## MoCuAl4 [I4/mmm], Cd substituting for Al, 1 in 16
HISS results
DOS near E$_{F}$ (about ±0.4 eV): 0.124 states/eV per atom

## PdZn5, (010) film, about 12 Å thick, with Mg for the outermost Zn
GGA-PBEsol results
workfunction: 3.5 eV

## WCr2PtN [P4/mmm], neutral Cr vacancy, 40-atom cell
HSE results
remark: doubtful
total spin magnetic moment of the cell: 0.137 μ_B

## D019 AlNi$_{3}$
DFT-LDA results
net spin moment: 0.1 μ_B/atom
experiment: AlNi3 (Pm-3m): saturation moment per atom = 0.0563 μB (magnetization measurement)

## orthorhombic TaTlSe$_{3}$ [No. 62], (010) facet, thickness t = 7.2 Å
HSE12 results
calculated lowest direct band-gap energy E$_{dir}$: 2.637 eV

## tetragonal Sr$_{4}$GeS$_{5}$ [No. 79], $\mathrm{In_{Sr}}$, substitution level 1/16
HSE results
remark: doubtful: the cells may differ in a second way, such as a distortion that only some of them made, so their differences needn't come from the stated change
calculated widest DOS gap near the Fermi level E$_{F}$: 1.063 eV
calculated HOMO-LUMO gap: 1.063 eV

## tetragonal Fe$_{2}$MnTi$_{3}$ [No. 123]
SOGGA11 results
DOS near E$_{F}$ (about ±0.4 eV): 0.688 states/eV per atom
spin polarisation of the electronic states near the Fermi level: -10.82 %
maximum site-projected spin moment: 0.317 μ_B

## cubic PtPS [No. 198], (001) facet, thickness t = 5.8 Å
r²SCAN results
E$_{surf}$: 0.2 J m⁻²

## tetragonal Au$_{3}$Pt$_{12}$V [No. 123], $\mathrm{Vac_{Pt}}^{×}$ (site 1 of 5), supercell size: 32 atoms
PBEsol+DMFT results
maximum long-time d-shell magnetic moment in the paramagnetic phase: 0.477 μ_B
largest instantaneous d-electron local moment: 1.903 μ_B

## cubic Al$_{2}$Rh$_{6}$B [No. 225], (111) facet, thickness t = 4.5 Å
r²SCAN results
E$_{surf}$: 2.2 J m⁻²

## rhombohedral SnGaRu$_{2}$Sc$_{4}$ [No. 166], $\mathrm{Cd_{Ga}}$, substitution level 1/4
optB86b-vdW results
DOS near E$_{F}$ (about ±0.4 eV): 0.536 states/eV per atom

## SnTeS4 [Pmn21], sheet, 1 layer
DFT-LDA results
effective mass of electrons: 0.44 m_0

## Sc4ZrAg [P4/mmm]
GGA-PBEsol results
remark: without LO-TO splitting
highest phonon wavenumber at q = 0 (without LO–TO splitting): 192 cm^-1

## Zr5TaZn4 [P4/mmm], (110) surface, 4.7 Å film
HISS results
calculated E$_{gap}$: 0.0 eV

## RbSrCl2Br [P4/mbm, tetragonal]
HSE results
atomic volume: 36 Å³ per atom

## orthorhombic VZnScO$_{4}$ [No. 74], $\mathrm{Vac_{Sc}}^{×}$, supercell size: 28 atoms
GGA-PBEsol results
remark: doubtful: differences from other cells or methods may come from unequal k-meshes, smearings or other settings
maximum site-projected spin moment: 0.945 μ_B

## monoclinic Ta$_{2}$BaO$_{6}$ [No. 12]
r2SCAN+D3(BJ)-ATM results
effective mass of electrons: 1.10 m_0

## cubic PtCaP [No. 198]
GGA-PBEsol results
remark: doubtful: the average over energy may be far from the value at the Fermi level itself, and can even change the other way
DOS near E$_{F}$ (about ±0.4 eV): 0.329 states/eV per atom

## L10 IrNb, (101) facet, thickness t = 9.1 Å
GGA-PBEsol results
calculated E$_{gap}$: 0.0 eV
experiment: bulk IrNb (phase not stated): band gap = 0 eV (a metal, no gap)

## tetragonal AlGa$_{2}$ [No. 123], $\mathrm{Ga_{Al}}^{×}$, supercell size: 54 atoms
HSE results
DOS near E$_{F}$ (about ±0.4 eV): 0.339 states/eV per atom

## SrWO4 [C2/c], Sn substituting for W, 1 in 4
GGA-PBEsol results
remark: doubtful: it relaxed to a cell whose proportions differ from the given one's by over 8%
total spin magnetic moment of the cell: 2 μ_B
maximum site-projected spin moment: 0.478 μ_B

## orthorhombic ordered Na$_{0.8}$Li$_{0.2}$I [No. 71]
WC results
directionally averaged hole effective mass (harmonic mean): 0.774 m_0

## Zr4IrPt7Ag4 [C2], far pair
HSEsol results
remark: doubtful: it includes the strain energy of another functional's geometry
pair interaction energy E$_{int}$ (negative values indicate attraction): 0.052 eV

## stannite CdCu$_{2}$GeSe$_{4}$ [No. 121], $\mathrm{In_{Cu}}$, substitution level 1/8
r²SCAN results
a-axis lattice constant: 5.843 angstrom
unit cell dimension c: 11.33 angstrom
avg. dopant–NN distance (4 neighbors): 2.625 angstrom
volume change per atom: 4.577 %